Formula	Case	Theory	Average W–F bond length [Å]	Average W–O(oxo) bond length [Å]	Average W–O distance to the coordinated water molecules [Å]	Count of donated hydrogen bonds to outer-sphere water	Number of H-bonds accepted by the solute from the outer waters
monoanion [WOF4(H2O)]⁻ in water solution	octahedral, S = 1/2	B3LYP-D4/C-PCM with 12 explicit outer waters	1.982	1.715	2.224	2	5